First-principles data

Task: estimate the RPBE ΔSCF on r2SCAN+rVV10 geometries result for a C atom (in C9H15Pt; bonded to H, 2 C and Pt; one of 2 alike) of the adsorbed product of the step Pt(MeCp)Me3 → C9H15Pt* + H* (Pt(MeCp)Me3 dissociates at a C-H bond of the ring's methyl) on adsorbate-free Ir (111) facet (at a coverage of 0.98/nm²) (remark: not checked against measurements; the product may have lower forms).
Answer: core-level C 1s binding-energy shift (relative to C bonded to H, 2 C and Pt in gaseous Pt(MeCp)Me3, C-C 1.43 Å, C-Pt 2.33 Å, after adding the adsorbate-free surface's work function) 0.10 eV

Q: What does r2SCAN ΔSCF on HSE06 geometries give for an O atom (bonded to 2 Si at 1.57 to 1.59 Å with an angle of 161°; 2.3 Å from the defect's centre; 0.2 Å into the amorphous HfO2 from the SiO2/HfO2 interface nearest the channel's lower face) at interstitial H (charge -1; 0.3 Å into the amorphous HfO2 from the SiO2/HfO2 interface nearest the channel's lower face) in a stack of HfO₂/SiO₂/Si(110) (remark: atoms' shifts narrowly missed their lab check; one small model of the interface)?
A: The XPS binding-energy shift of O 1s from the same atom's defect-free value is -0.87 eV.

Q: What does HSE06 on r2SCAN geometries give for an In atom (neighbours O at 2.03, 2.19, 2.32, 2.34 and 2.37 Å; nearest metal Ga at 3.19 Å; 1.83 Å from the defect) at an O vacancy (charge +1; the missing O was bonded to 1 In and 2 Ga; nearest metals Ga at 1.6 Å, In at 1.8 Å, Ga at 2.6 Å, Ga at 3.3 Å and In at 3.4 Å) in non-crystalline In-Ga oxide of metal composition In:Ga = 1:2 (remark: a learned potential made the glass; this form is never the stable one in HSE06)?
A: The Ns↑ − Ns↓ in the atom's PAW sphere is 0.045 electrons, the p-orbital spin population in the atom's PAW sphere is 0.047 electrons and the d spin density integrated over the atom's PAW sphere is 0.012 electrons.

Q: What does rev-vdW-DF2 give for the band of the C-H stretch of CH bonded to two C and O (2 modes per cell) at the reacting site after the step O-SiMe3* + [AlMe2(OiPr)]2 → O-Al2Me3(OiPr)2* + SiMe4 (earlier: SiMe3(NMe2) binds at O-H and loses NMe2 as HNMe2) on α-cristobalite SiO2(101) with 4.9 single silanols per nm² (1.6 nm² cell) (remark: the product may have lower forms)?
A: The average length of the stretching bonds is 1.106 Å.

Task: estimate the r²SCAN result for an In atom (bonded to 5 O; 3.77 Å from the defect) at an O vacancy (charge +2; the missing O was bonded to 2 In and 2 Zn; nearest metals Zn at 2.0 Å, In at 2.2 Å, Zn at 2.3 Å, In at 2.4 Å and In at 3.6 Å) in non-crystalline In-Zn oxide of metal composition In:Zn = 2:1 (remark: not checked against measurements; a learned potential made the glass; includes a lasting rearrangement of the glass; without the cell's charged background, about 0.2 eV higher per unit of positive charge; with the core hole its sign may differ).
Answer: initial-state ΔBE(In 1s) vs. the In mean in the defect-free film 0.61 eV and In 1s binding energy shift in the initial-state approximation, relative to the same atom without the defect 0.11 eV

Q: What does DD-r2SCAN give for a Zr_Y-Ge_Y pair in C-type yttria (most favourable atomic arrangement for each defect charge) (remark: the supercell may bias an open shell's anisotropy; not checked against measurements)?
A: The lowest eigenvalue of the elastic dipole tensor in charge state -1, with the Fermi level at the VBM (positive for lattice expansion) is -5.7 eV, the intermediate principal value of the force dipole tensor (elastic dipole, positive for dilation of the crystal) in the -1 charge state, EF at the valence band top is 3.3 eV and the highest principal component of the elastic dipole tensor, P_max (charge state -1, Fermi level at the valence band maximum, positive for expansion of the host) is 5.2 eV.

Task: estimate the RPBE//r2SCAN+rVV10 result for the reaction I* + H* → HI(g) (recombinative desorption) at facing atoms of two dimer rows (Ge-I and Ge-H) on otherwise H-terminated Ge(001)-(2×1) (lateral cell area of 2.56 nm²) (remark: not checked against measurements).
Answer: ΔE_rxn (separated products) 2.13 eV

Task: estimate the r2SCAN + T-matrix result for a Zn substitutional on B in boron nitride (F4̄3m) (charge +1, 2 unpaired electrons) (remark: not checked against measurements; the defect's scattering is probably a little low; a charged defect's resonance can depend on the cell's size; leaves out scattering by the defect's spin or reorientation; rough, as its spin state depends on the k-points; sensitive to a small gap between the defect's levels).
Answer: lowest resonant phonon-scattering frequency, sharp or broad, from the scattering phase shifts 6.4 THz

Task: estimate the HSE06 ΔSCF on r2SCAN+rVV10 geometries result for a Cl atom (bonded to Ta) of intact adsorbed TaCl5 on clean GaN(10-10) slab (at a coverage of 1.01/nm²) (remark: its lab check passed, but had no case like this; partly dissociated, with a bond stretched by over 18%).
Answer: Cl 2p3/2 BE (vs. E_vac of the adsorbate-free surface, one-point calibration to experiment) 203.29 eV

Q: What does LAK on r2SCAN geometries give for a Ga atom (bonded to 4 O at 1.84 to 1.87 Å) in amorphous In-Ga-Zn-O (In:Ga:Zn = 2:3:1) (defect-free, melt-quenched sample 4) (remark: such values missed their lab check; a learned potential made the glass)?
A: The ⁷¹Ga quadrupolar coupling constant C_Q is 7.9 MHz.

Q: What does r2SCAN with HSE06 band edges give for a Pt_Hf center in HZO (P2₁) (chemically ordered alloy)?
A: The q_max (stable charge states) is 2 e and the lowest charge state that is stable is -4 e.

Q: What does GGA-PBEsol give for diffusion of the pair of substitutional Zr and a vacancy on Si sites in bulk C11b WSi2 (remark: not checked against measurements)?
A: The migration barrier Em is 1.73 eV.

Task: estimate the HSE result for a Hᵢ-V_O pair in monoclinic hafnia (at the O site with 3 Hf neighbors (average distance 2.08 Å), spin moment 0 μB in the +3 charge state and 1 μB in the +2 charge state) (remark: one charge is never the lowest (negative U); the pair isn't bound at some charges; such values missed their lab check).
Answer: emission bandwidth at 0 K for electron capture by a center of charge +3 0.50 eV

Q: What does r2SCAN+rVV10 give for a single Rh adatom on the Pd(111) surface (remark: this method missed its lab check on barriers; the slab's magnetism may be an artefact)?
A: The hopping barrier along the easiest diffusion direction is 0.071 eV.

Q: What does rev-vdW-DF2 give for the reaction RhCp(CO)2* → Rh(CO)2* + (Cp)* on Rh(211) precovered with 7.9 NH per nm² (1.78 nm² cell) (remark: this method missed its lab check on clean surfaces' barriers; an adsorbate's ring lies on the surface, and has nearly left its metal)?
A: The Ea from the adsorbed reactant is 1.04 eV.

Q: What does BEEF-vdW on rescaled rev-vdW-DF2 geometries give for outward diffusion of O at the Si-terminated tetragonal MoSi2(112) surface (the most weakly bound atom of an adsorbed layer of 9.7 O atoms/nm² (8 per cell), with the others left on the surface, from its most stable site up to 2.15 Å deep to that on the surface) (remark: not checked against measurements; the layer reconstructs the surface, and other reconstructions may be lower; a whole plane shifted sideways, so it may depend on the slab's size; metastable, as a structure with a displaced host atom lies over 1 eV lower)?
A: The overall ΔE‡ (no ZPE correction) is 0.34 eV.

Task: estimate the r2SCAN+rVV10 result for the reaction Si-O + CH3OH → Si-OCH3 + H-O of one molecule with one Si-O bond in hydrogen-free a-SiOC containing 9 at.% carbon (Si₄₂C₁₀O₆₄ cell) (mean value for 3 representative bonds) (remark: barely checked against measurements; the glass is a bond-switching model; probably about 0.2 eV too low, to judge by coupled cluster on molecules).
Answer: saddle-point energy (isolated molecule + pristine glass taken as zero) 1.62 eV

Q: What does r2SCAN+rVV10 with HSE06 band edges give for a Cu_Mg center in Mg₃CdTe₄ (P-43m) (ordered compound, μi set to the pure elements) (remark: not checked against measurements)?
A: The defect formation energy at mid-gap is 2.41 eV and the favoured charge state with the Fermi energy at the middle of the band gap is -1 e.

Q: What does PBEsol on HSE06 geometries give for a Ga vacancy with added 2 H (charge -1; 2.4 Å into the amorphous InGaZnO4 from the interface; nearest its centre are H at 1.3 Å, H at 1.4 Å and O at 1.6 Å) in a stack of a-SiO₂-coated a-InGaZnO₄ (remark: atoms' shifts narrowly missed their lab check; one small model of the interface; includes a wider rearrangement of the stack; atoms move off their sites)?
A: The In 3d ΔBE due to the defect (initial state, single atom, r = 2.9 Å from the defect centre) is 0.18 eV, the O 1s ΔBE due to the defect (initial state, single atom, r = 3.1 Å from the defect centre) is 0.58 eV, the O 1s ΔBE due to the defect (initial state, single atom, r = 3.2 Å from the defect centre) is -0.27 eV, the In 3d ΔBE due to the defect (initial state, single atom, r = 3.2 Å from the defect centre) is 0.13 eV, the Ga 2p ΔBE due to the defect (initial state, single atom, r = 3.3 Å from the defect centre) is -0.36 eV and the Ga 2p ΔBE due to the defect (initial state, single atom, r = 3.5 Å from the defect centre) is -0.28 eV.

Task: estimate the r2SCAN+rVV10 result for the reaction N2H4 → NHNH2* + H* (dissociative adsorption) on uncovered RuO₂(110) surface (lateral cell area of 1.18 nm²) (remark: this method missed its lab check on barriers; r2SCAN+rVV10's magnetism here may be an artefact).
Answer: ΔE‡ (from the adsorbed state) 0.37 eV, relative energy of the transition state (zero = separated reactants) -2.20 eV and Ea,rev 0.32 eV

Q: What does B2GP-PLYP-D3(BJ)//ωB97X-D3(BJ) give for the gas-phase dissociative electron attachment e⁻ + TeCl(NEt2) → Te(NEt2)⁻ + Cl (remark: not checked against measurements)?
A: The thermodynamic threshold (T = 0 K) is 1.08 eV.

Q: What does r2SCAN+rVV10 give for a single Mn adatom on the Ag(111) surface (unreacted with the surface) (remark: this method missed its lab check)?
A: The energy released on adsorbing a free atom from vacuum (positive if exothermic) is 2.02 eV.

Task: estimate the r²SCAN result for an O atom (bonded to 2 In and 2 Zn; 3.13 Å from the defect) at interstitial H (charge +1; as a hydroxyl; nearest metals In at 2.5 Å, In at 2.6 Å, Ga at 2.6 Å, Zn at 2.7 Å and In at 2.7 Å) in amorphous In-Ga-Zn-O (In:Ga:Zn = 2:1:3) (remark: such values missed their lab check; a learned potential made the glass).
Answer: electric quadrupole coupling constant C_Q of the O-17 nucleus 3.18 MHz and quadrupolar asymmetry parameter ηQ 0.29

Task: estimate the transition-state theory on RPBE//r2SCAN+rVV10 result for the reaction N-Zr(NEtMe)3* + NH3 → N-Zr(NH2)(NEtMe)2* + HNEtMe (co-reactant's ligand exchange; following N-H* + Zr(NEtMe)4 → N-Zr(NEtMe)3* + HNEtMe; the grafted Zr is bonded to one NH and one NH2 of the surface) on NH₂/NH-terminated β-Si₃N₄(0001) (6.0 NH₂ nm⁻², 6.0 NH nm⁻²) (lateral cell area of 1.50 nm²) (remark: r2SCAN+rVV10 missed its lab check on barriers).
Answer: common logarithm of the barrier-crossing frequency per free site, in s⁻¹, from the gas at 1 Torr and 100 °C -3.2, common logarithm of the barrier-crossing frequency per free site, in s⁻¹, from the gas at 1 Torr and 200 °C -2.0, common logarithm of the barrier-crossing frequency per free site, in s⁻¹, from the gas at 1 Torr and 300 °C -1.2, common logarithm of the barrier-crossing frequency per free site, in s⁻¹, from the gas at 1 Torr and 400 °C -0.6, common logarithm of the rate constant in s⁻¹ for the adsorbed reactant to cross the barrier at 100 °C 3.6 and common logarithm of the rate constant in s⁻¹ for the adsorbed reactant to cross the barrier at 200 °C 5.5